Q: What does PBEsol, at 300 K with vibrations give for PrBr (space group P6₃/mmc)?
A: The vibrationally corrected PBEsol equilibrium volume at 300 K is 27.81 Å³/atom.

Q: What does r2SCAN+rVV10 give for stannous chlorofluoride (space group Pnma)?
A: The E_f is -1.83 eV per atom.

Q: What does r2SCAN, of the electrons alone, at long wavelengths give for Rb3LuGe3O9 (space group C2)?
A: The refractive index is 1.656 and the optical birefringence is 0.013.

Q: What does r2SCAN+rVV10 give for BiThPo (space group I4/mmm)?
A: The cell volume per atom is 32.5 Å³/atom.

Q: What does r2SCAN give for double perovskite MoCaBa₂O₆?
A: The crystal density is 5.70 g/cc, the energy above the lowest-energy combination of other phases is -46 meV per atom and the atomisation energy per atom is 5.83 eV per atom.

Q: What does a learned potential, harmonic, on a structure that the potential relaxed and DFT didn't give for HgLi₂Cl₄ (space group I-42m)?
A: The lowest Γ-point optical phonon frequency from a machine-learned potential (negative if imaginary) is 58 cm-1, the maximum phonon frequency at Γ from a machine-learned interatomic potential (no NAC) is 370 cm-1, the lowest cell-doubling zone-boundary phonon frequency (MLIP, imaginary modes shown as negative) is 17 cm-1, the most negative phonon frequency (MLIP, 0 if no imaginary modes) is 0 cm-1, the highest phonon frequency from a machine-learned interatomic potential is 437 cm-1 and the average vibrational frequency calculated with a machine-learned force field is 193 cm-1.

Task: estimate the LDA result for TiZr₄Te₄ (space group I4/m).
Answer: cell volume per atom 23.2 Å³/atom

Q: What does r2SCAN give for NaTi₂As₃O₁₂ (space group R-3c)?
A: The computed Kane energy parameter of the lowest vertical band-to-band transition is 0.00 eV.

Q: What does r2SCAN give for PdLu₂O₄ (space group Cmce)?
A: The cell volume per atom is 12.6 Å³/atom.

Q: What does PBEsol give for BaCaPd (space group I4mm)?
A: The net magnetization is 0.00 μB per atom.

Task: estimate the r2SCAN result for NaFr₂AsI₆ (space group Fm-3m).
Answer: cell volume per atom 43.8 Å³/atom

Task: estimate the r2SCAN+rVV10 result for LiRuZnSb (space group F-43m).
Answer: E_f 0.08 eV per atom